Calculated properties

Compound; System; Theory; Remark; Result
C on Si's site near the interface of SiO2 on 4H-SiC(11-20); 2.1 Å into the amorphous SiO2 from interface 2, at a site bonded to 4 O; TASK; "one site in one model; not converged with the cell's size; the same calculation in HSE06 missed its lab check"; effective correlation energy U (charge +1) 1.12 eV
a 5-atom Ru cluster on hydroxylated monoclinic HfO2(-111), with 2.3 terminal OH and 2.3 bridging OH per nm²; lowest form found, unreacted with the surface; r2SCAN+rVV10; "this method missed its lab check; the intact adatom is only metastable; rests on an intact structure that is metastable against reacting with the surface"; "binding energy per atom against isolated adatoms (positive if bound) 1.28 eV; energy to detach one atom as an isolated adatom 2.13 eV"